Computed values

DFT-PBEsol run on rhombohedral Hf6SnC (R-3), (11-20) surface, 12.7-Å-thick slab finished: specific surface energy = 2.0 J/m2
LAK run on tetragonal RuIr (I4_1/amd) finished: density of electronic states g(E) within roughly 0.4 eV on either side of the Fermi level = 0.923 states/eV per atom
DFT-r2SCAN run on monoclinic V2Pd5 (C2/c) finished: net magnetization = 0.5 μB/atom
optPBE-vdW run on trigonal AuPd2InSn2 (P-3m1) (remark: doubtful: it includes the strain energy of another functional's geometry) finished: E_form = -0.2 eV/atom
DFT (LDA) run on tetragonal Ca5PdAu4 (P4/mmm) (remark: doubtful) finished: density of electronic states g(E) within roughly 0.2 eV on either side of the Fermi level = 0.602 states/eV per atom
r2SCAN0 run on CaAgRhH6 (F-43m), Na substituting for Ca, 1 in 8 (remark: doubtful) finished: total spin magnetic moment of the cell = 0.250 μ_B, largest atomic spin magnetic moment = 0.014 μ_B
evGW0@r2SCAN run on orthorhombic NiGaAlO4 (Imma) (remark: not the ground state) finished: computed maximum gap around the Fermi energy = 4.163 eV, computed ε(lowest unoccupied) − ε(highest occupied) = 4.163 eV
r2SCAN+SOC run on monoclinic Sc6SiSe3S2 (C2/m) finished: density of electronic states g(E) within roughly 0.4 eV on either side of the Fermi level = 0.445 states/eV per atom